Calculated properties

According to r2SCAN meta-GGA, Be₃Ni₄B (Im-3m) has a net moment of 0.12 μB/atom.

At the r2SCAN+U level, TcMnCa₂O₆ (P2₁/m) (remark: the magnetic order is undecided) shows a net moment of 0.32 μB/atom.

According to r2SCAN meta-GGA, Ir₂PaLu (Cm) has a net moment of 0.00 μB/atom.

According to DFT (PBEsol), Rh₂CaAs₂ (P3₂21) has a net moment of 0.00 μB/atom.